{"formula": "Ga in place of one Si atom 0.6 Å below the Si-terminated hexagonal MoSi2(10-11) surface", "xc": "rev-vdW-DF2", "vertical position of Ga above the clean surface's outermost atoms [Å]": -0.39, "Δr(Ga) relative to the lattice site [Å]": 0.19, "Ga–Si nearest-neighbour distance [Å]": 2.60, "Ga–Mo nearest-neighbour distance [Å]": 2.66, "AIM atomic charge q_Ga [e]": 0.11, "maximum displacement of the host atoms [Å]": 0.06}
{"formula": "W(110) with one W atom 4.4 Å below the surface replaced by Ga", "xc": "rev-vdW-DF2", "vertical position of Ga above the clean surface's outermost atoms [Å]": -4.45, "Δr(Ga) relative to the lattice site [Å]": 0.04, "Ga–W nearest-neighbour distance [Å]": 2.75, "AIM atomic charge q_Ga [e]": -0.02, "maximum displacement of the host atoms [Å]": 0.04}
{"formula": "Ga in place of one Ti atom 4.0 Å below the Al-terminated Al3Ti(110) surface", "xc": "rev-vdW-DF2", "vertical position of Ga above the clean surface's outermost atoms [Å]": -3.51, "Δr(Ga) relative to the lattice site [Å]": 0.51, "Ga–Al nearest-neighbour distance [Å]": 2.76, "AIM atomic charge q_Ga [e]": -0.74, "maximum displacement of the host atoms [Å]": 0.44}
{"formula": "Ga in place of one Si atom 4.9 Å below the Ni/Si-terminated NiSi(111) surface", "case": "axes b < a < c", "xc": "rev-vdW-DF2", "vertical position of Ga above the clean surface's outermost atoms [Å]": -4.89, "Δr(Ga) relative to the lattice site [Å]": 0.06, "Ga–Ni nearest-neighbour distance [Å]": 2.37, "Ga–Si nearest-neighbour distance [Å]": 2.70, "AIM atomic charge q_Ga [e]": 0.40, "maximum displacement of the host atoms [Å]": 0.13}
{"formula": "Ga_Ir substitutional defect in the outermost plane of the stepped Ir(211) facet", "xc": "rev-vdW-DF2", "vertical position of Ga above the clean surface's outermost atoms [Å]": 0.13, "Δr(Ga) relative to the lattice site [Å]": 0.13, "Ga–Ir nearest-neighbour distance [Å]": 2.73, "AIM atomic charge q_Ga [e]": 0.51, "maximum displacement of the host atoms [Å]": 0.04}
{"formula": "single Ga-for-Ru substitution in the terminating Al/Ru plane of RuAl(110)", "xc": "rev-vdW-DF2", "vertical position of Ga above the clean surface's outermost atoms [Å]": 0.32, "Δr(Ga) relative to the lattice site [Å]": 0.34, "Ga–Al nearest-neighbour distance [Å]": 2.70, "Ga–Ru nearest-neighbour distance [Å]": 2.86, "AIM atomic charge q_Ga [e]": -0.38, "maximum displacement of the host atoms [Å]": 0.16}
{"formula": "Cu(110) with one Cu atom 1.2 Å below the surface replaced by Ga", "xc": "rev-vdW-DF2", "vertical position of Ga above the clean surface's outermost atoms [Å]": -0.93, "Δr(Ga) relative to the lattice site [Å]": 0.23, "Ga–Cu nearest-neighbour distance [Å]": 2.48, "AIM atomic charge q_Ga [e]": 0.26, "maximum displacement of the host atoms [Å]": 0.10}
{"formula": "ferromagnetic Ni(111) with one Ni atom at a depth of 2.0 Å replaced by Ga", "xc": "rev-vdW-DF2", "vertical position of Ga above the clean surface's outermost atoms [Å]": -1.97, "Δr(Ga) relative to the lattice site [Å]": 0.02, "Ga–Ni nearest-neighbour distance [Å]": 2.48, "AIM atomic charge q_Ga [e]": 0.47, "change in the slab's magnetic moment [μB]": -2.4, "maximum displacement of the host atoms [Å]": 0.05}
{"formula": "Ga in place of one Si atom 4.4 Å below the Co/Si-terminated CoSi(100) surface", "xc": "rev-vdW-DF2", "vertical position of Ga above the clean surface's outermost atoms [Å]": -4.38, "Δr(Ga) relative to the lattice site [Å]": 0.01, "Ga–Co nearest-neighbour distance [Å]": 2.38, "Ga–Si nearest-neighbour distance [Å]": 2.72, "AIM atomic charge q_Ga [e]": 0.37, "maximum displacement of the host atoms [Å]": 0.08}
{"formula": "Ga in place of one Ta atom 0.8 Å below the Si-terminated TaSi2(10-12) surface", "case": "Ga relaxes off the site", "xc": "rev-vdW-DF2", "vertical position of Ga above the clean surface's outermost atoms [Å]": -0.24, "Δr(Ga) relative to the lattice site [Å]": 0.84, "Ga–Si nearest-neighbour distance [Å]": 2.74, "Ga–Ta nearest-neighbour distance [Å]": 2.86, "AIM atomic charge q_Ga [e]": 0.24, "maximum displacement of the host atoms [Å]": 1.08}
{"formula": "substitutional Ga at a top-layer Si site of the Si-terminated CoSi2(111) surface", "xc": "rev-vdW-DF2", "vertical position of Ga above the clean surface's outermost atoms [Å]": 0.28, "Δr(Ga) relative to the lattice site [Å]": 0.28, "Ga–Co nearest-neighbour distance [Å]": 2.41, "Ga–Si nearest-neighbour distance [Å]": 2.80, "AIM atomic charge q_Ga [e]": 0.33, "maximum displacement of the host atoms [Å]": 0.03}
{"formula": "one gallium atom incorporated in MnP-type RhSi at the rhodium lattice site 0.5 Å below the (011) surface terminated by silicon", "case": "axes b < a < c, Ga relaxes off the site", "xc": "rev-vdW-DF2", "vertical position of Ga above the clean surface's outermost atoms [Å]": 0.62, "Δr(Ga) relative to the lattice site [Å]": 1.26, "Ga–Si nearest-neighbour distance [Å]": 2.58, "Ga–Rh nearest-neighbour distance [Å]": 2.62, "AIM atomic charge q_Ga [e]": 0.32, "maximum displacement of the host atoms [Å]": 0.21}
{"formula": "Ga_Al defect 2.7 Å beneath the Al-terminated (110) surface of γ-TiAl", "case": "indices of the four-atom cell", "xc": "rev-vdW-DF2", "vertical position of Ga above the clean surface's outermost atoms [Å]": -2.75, "Δr(Ga) relative to the lattice site [Å]": 0.01, "Ga–Al nearest-neighbour distance [Å]": 2.74, "Ga–Ti nearest-neighbour distance [Å]": 2.83, "AIM atomic charge q_Ga [e]": -1.21, "maximum displacement of the host atoms [Å]": 0.01}
{"formula": "one Ga dopant at a first-layer Nb lattice site of the Nb(110) slab", "xc": "rev-vdW-DF2", "vertical position of Ga above the clean surface's outermost atoms [Å]": 0.00, "Δr(Ga) relative to the lattice site [Å]": 0.00, "Ga–Nb nearest-neighbour distance [Å]": 2.81, "AIM atomic charge q_Ga [e]": -0.64, "maximum displacement of the host atoms [Å]": 0.10}
{"formula": "one gallium atom incorporated on the scandium sublattice of Al3Sc at 0.2 Å below the Al/Sc-terminated (111) face", "xc": "rev-vdW-DF2", "vertical position of Ga above the clean surface's outermost atoms [Å]": 0.38, "Δr(Ga) relative to the lattice site [Å]": 0.62, "Ga–Al nearest-neighbour distance [Å]": 2.90, "AIM atomic charge q_Ga [e]": -0.31, "maximum displacement of the host atoms [Å]": 0.12}
{"formula": "Ga_Ni defect 3.8 Å beneath the Si-terminated (111) surface of NiSi2", "xc": "rev-vdW-DF2", "vertical position of Ga above the clean surface's outermost atoms [Å]": -3.68, "Δr(Ga) relative to the lattice site [Å]": 0.13, "Ga–Si nearest-neighbour distance [Å]": 2.50, "AIM atomic charge q_Ga [e]": -0.10, "maximum displacement of the host atoms [Å]": 0.32}